Calculated properties

H added to a threefold-coordinated Si atom (bonded to three C) near the 4H-SiC(11̄00)–SiO₂ interface, 0.4 Å into the 4H-SiC from interface 2 by TASK (remark: one site in one model; shallow levels aren't counted; a lower structure may be missing) → most stable charge state from the VBM to the CBM of 4H-SiC 0.00 e